DD-PBE0 on HSE06 geometries predicts that a complex of a Be dopant on a Si site and a vanadium dopant on a Si site in 4H-carborundum (4H polytype, charge -2, spin 1/2, on the hexagonal site of Si and the quasi-cubic site of Si, about Cs symmetry, nucleus: V with 4 C at 1.85 to 2.09 Å, part of the defect and with the most spin) (remark: not checked against measurements) has a C_Q(⁵¹V) of -5.24 MHz.